First-principles data

crystal, space group, functional, result
tetragonal FeAl3Sb4, P-4m2, r²SCAN, bulk modulus 55 GPa
YGe3, P63/mcm, r²SCAN, formation energy per atom -0.36 eV/atom
cubic Nb15AlC16, Im-3m, r²SCAN, mass per unit volume 7.50 g/cm^3; decomposition energy (negative if stable) 36 meV per atom; cohesive energy per atom 7.51 eV/atom; DOS(EF) 0.36 per eV per atom
hexagonal ZrRe3N6, P6_3/mcm, r²SCAN, formation energy per atom -0.54 eV/atom